Ti$_4$CuAl in P4/mmm; BEEF-vdW; density of states within about 0.4 eV of the Fermi energy: 0.978 states/eV per atom
(010)-oriented Zr$_3$MoC$_2$N$_2$ surface in Cm, t$_{film}$ = 8.0 Å; PBEsol; surface formation energy: 2.85 J/m2
HfPdZn$_4$ in P4/mmm; r2SCAN; computed E$_{gap}$: 0.00 eV
WSi5C5N in P1, far pair; r²SCAN-L (remark: doubtful: it includes the strain energy of another functional's geometry); binding energy E$_b$ of the defect pair (negative for attraction): -0.088 eV
GeHfO3 in R3m, V substituting for Hf, 1 in 9; HSE06; computed occupied-unoccupied gap: 2.758 eV; cell spin magnetic moment: 1 μ_B; highest spin magnetic moment among all atomic sites: 0.834 μ_B
(110)-oriented ScPt$_2$Si surface in Cmcm, t$_{film}$ = 6.9 Å; r2SCAN; work function: 5.08 eV
MnAgAl$_2$ in P4/mmm, $\mathrm{Cu_{Mn}}$ center, 1-in-8 replacement; HSE06; density of states within about 0.4 eV of the Fermi energy: 0.258 states/eV per atom; spin polarization near the Fermi level: -4.88 %; cell spin magnetic moment: 23.17 μ_B; highest spin magnetic moment among all atomic sites: 3.770 μ_B
BeCdHg$_6$Se$_8$ in P-42m, neutral $\mathrm{H_{i}}$ center, calculated in a cell of 32 atoms; HSE06; computed largest gap near E$_F$: 0.516 eV; computed occupied-unoccupied gap: 0.000 eV
TeP$_2$O$_6$Cl$_2$ in P-3; HLE16; hole effective mass (harmonic mean over directions): 3.069 m0
C15 TmIr$_2$; PBEsol; density of states within about 0.4 eV of the Fermi energy: 2.926 states/eV per atom; spin polarization near the Fermi level: -74.41 %; highest spin magnetic moment among all atomic sites: 1.455 μ_B
PdNb2S4Se2 in C2/m, Al substituting for Pd, 1 in 5; r²SCAN+D3(BJ); lattice parameter along the a axis: 12.19 Å; unit-cell parameter b: 3.306 Å; lattice constant c: 9.963 Å; mean dopant–neighbour distance over the 4 closest atoms: 2.374 Å; ΔV$_{atom}$/V$_{atom}$: 0.530 %
ScFe$_6$Ga$_6$ in C2/m, $\mathrm{Al_{Ga}}$ center (site 2 of 3), 1-in-12 replacement; PBEsol (remark: doubtful: it relaxed to a cell whose proportions differ from the given one's by over 8%); density of states within about 0.4 eV of the Fermi energy: 0.564 states/eV per atom; spin polarization near the Fermi level: -24.03 %; cell spin magnetic moment: 20.58 μ_B; highest spin magnetic moment among all atomic sites: 1.866 μ_B
TiV$_2$N in P4/nmm; LDA; density of states within about 0.4 eV of the Fermi energy: 0.826 states/eV per atom
Ta$_2$TiNb$_3$W$_8$Cr$_2$ in Pm; r2SCAN; calculated density: 14.73 g/cc; nearest-neighbor distance averaged over all atoms: 2.656 Å; lattice parameter along the a axis: 7.746 Å; unit-cell parameter b: 4.493 Å; lattice constant c: 7.782 Å; β angle of the conventional unit cell: 109.5 degrees
(010)-oriented BaAg$_5$Ga$_2$ surface in Immm, t$_{film}$ = 7.5 Å; PBEsol; computed E$_{gap}$: 0.00 eV
Ta2MoGe2Si4 in C2; HISS+SOC; computed E$_{gap}$: 0.00 eV